According to r2SCAN, Sr4Ca3Zn (space group P4/mmm) has a number of electrons per f.u. not assigned to any atom of 0.09.